First-principles data

gaseous GaH2(hmds)⁺ (doublet, cation of: (bis(trimethylsilyl)amido)dihydridogallium) was studied in ωB97X-D3(BJ), where its Ga–H interatomic distance (central atom to ligand) equals 1.545 Å, its d(Ga–N) equals 1.934 Å, its H–Ga–H angle equals 136 ° and its ∠H–Ga–N equals 112 °.